Computed values

Ga5Pd2La (Immm, orthorhombic) / DFT-r2SCAN / energy of formation -0.64 eV per atom
Ag5Mg5Sr2 (Pmmm, orthorhombic) / DFT-r2SCAN / energy of formation -0.20 eV per atom
ZnPdZrHf (P4mm, tetragonal) / DFT-r2SCAN / energy of formation -0.43 eV per atom
C13H15Fe2O6PS2 (P-1, triclinic) / r2SCAN+rVV10 / energy of formation -0.38 eV per atom